Simulation summary

Q: What does GGA-PBE give for Ge1 Si5 W3 (Fmm2) (pressure: 8 GPa)?
A: The volume is 13.5 Å³/atom.

Task: estimate the PET-MAD-S 1.6 (machine-learned potential) result for tantalum titanium vanadium carbide (Ta3Ti2V2C7) (R-3m) (-1.5% biaxial strain parallel to (11-20)).
Answer: volume 10.0 Å³/atom

Task: estimate the PBE+D3(BJ) result for indium gallium aluminum antimonide (InGaAlSb3) (P3m1).
Answer: volume 30.8 Å³/atom

Task: estimate the r2SCAN+rVV10 result for Br2 P1 Pb1 Sc1 (P-6m2) (pressure: 1.5 GPa).
Answer: volume 33.6 Å³/atom

Task: estimate the r2SCAN meta-GGA result for As2 In4 P1 Sb1 (Amm2) (+1.6% [010] uniaxial strain).
Answer: volume 29.7 Å³/atom

Task: estimate the PBE+D3(BJ) result for As1 In4 P2 Sb1 (P-4m2) (+0.75% biaxial strain parallel to (001)).
Answer: volume 29.0 Å³/atom

Task: estimate the rev-vdW-DF2 result for hafnium titanium tungsten silicide (HfTiW2Si4) (Pmm2).
Answer: volume 15.7 Å³/atom

Task: estimate the GGA-PBE result for Y5Ni19B6 (P6/mmm).
Answer: volume 12.1 Å³/atom